First-principles data

Calculations on As8O11 (P1) with an independent-particle absorption spectrum (r²SCAN, shifted to G0W0's gap) yield a birefringence at 230 nm of 0.298, a refractive index at 230 nm of 2.08 and a theoretical height of the onset of absorption above the band gap of 0.00 eV.